MgCsCl3 (space group P6_3/mmc), V(Cl)
functional: the study of a defect in DD-RSH-CAM (with r2SCAN+rVV10's lattice and size correction)
DD-RSH-CAM donor ionisation energy E_CBM − ED of the anion vacancy: 2.60 eV
acceptor charge transition level (CTL) of the defect above EV in DD-RSH-CAM: 6.99 eV
distance of the deepest charge transition level from the closer band edge, calculated with DD-RSH-CAM: 2.60 eV

CsSbO2 (space group C2/c)
functional: r2SCAN+rVV10
G: 14 GPa
Young's modulus of elasticity: 37 GPa

SnSi23O48 (space group Cmmm)
functional: DFT-r2SCAN
net spin moment: 0.00 Bohr magnetons per atom

SrSiO3 (space group Cmcm)
functional: r2SCAN+rVV10
crystal density: 3.69 g/cm³
formation energy ΔEcp relative to the most competing phases: -44 meV per atom
cohesive energy (E_coh): 6.37 eV atom⁻¹
expt.: SrSiO3 (hexagonal SrSiO3): density 3.65 g/cm³ (single crystal)

TiMg4Ge3O12 (space group R-3), ion: Cu, by: interstitial, directions: 1
functional: r2SCAN (on a learned potential's structures, which DFT didn't relax again where its forces were small, with any size correction from that potential's own relaxations)
interstitial Cu migration barrier along the lowest-energy path: 1.15 eV

Cu7Pt12Pd12Ir (space group Pm-3m)
functional: DFT-r2SCAN
crystal density: 15.38 g/cm³
formation energy ΔEcp relative to the most competing phases: 27 meV per atom
cohesive energy (E_coh): 4.82 eV atom⁻¹
density of states at the Fermi level: 1.06 per eV per atom

Sr2ZnAsN (space group P4/mmm)
functional: DFT-HSE06
calculated band gap: 0.00 eV

HfMo8Al (space group C2/m)
functional: DFT-r2SCAN
G: 93 GPa
Young's modulus of elasticity: 245 GPa

MoLaO4Cl (space group Pc)
functional: DFT-HSE06
calculated Eg^dir: 4.14 eV

TiSi11N16 (space group Pm)
functional: DFT-HSE06
ΔEf: -1.18 eV atom⁻¹

(110)-oriented GdCe2Rb5S8 surface (space group C2/m)
functional: r2SCAN+rVV10
surface energy σ: 0.54 J m⁻²

Bi2S (space group P2/m)
functional: r2SCAN+rVV10
net spin moment: 0.00 Bohr magnetons per atom

6H-Ru2CdBa3O9
functional: DFT-HSE06
calculated Eg^dir: 2.80 eV

VTa3Sb12O32 (space group P1)
functional: DFT-r2SCAN
remark: the magnetic order is undecided
largest atom-resolved magnetic moment: 1.42 μB
volume magnetization μ0M: 0.04 T

Al2CuSbTe2 (space group I-4m2)
functional: r2SCAN+rVV10
compression modulus: 58 GPa

TiAlRbO4 (space group Pna2_1)
functional: r2SCAN+rVV10
crystal density: 3.21 g/cm³
formation energy ΔEcp relative to the most competing phases: 26 meV per atom
cohesive energy (E_coh): 6.06 eV atom⁻¹

(210)-oriented Rh17Gd7 surface (space group P-43m)
functional: DFT-r2SCAN
surface energy σ: 1.88 J m⁻²

(21-30)-oriented Ru3Ni17La4 surface (space group P-62m)
functional: DFT-r2SCAN
surface energy σ: 1.90 J m⁻²

Be2Li6O5 (space group P-1)
functional: G0W0@r2SCAN
smallest direct energy gap from single-shot GW with r²SCAN orbitals and eigenvalues: 8.43 eV
offset of the smallest direct gap above the band gap in G0W0 starting from r2SCAN: 0.05 eV

SrYGa2As3 (space group P3m1)
functional: DFT-r2SCAN
calculated Eg^dir: 0.20 eV

AlCaLiN2 (space group P-1)
functional: DFT-r2SCAN
calculated band gap: 3.02 eV

Zn2MgGe6As8 (space group P4_332), neutral V(Zn)
functional: DFT-r2SCAN
net magnetic moment of the vacancy supercell relative to the pristine supercell: 2 μB

WCa2H6 (space group R-3m)
functional: DFT-r2SCAN
net spin moment: 0.22 Bohr magnetons per atom

SnFe3Ge2 (space group P6/mmm)
functional: DFT-PBEsol
mean atomic volume: 14.6 Å³/atom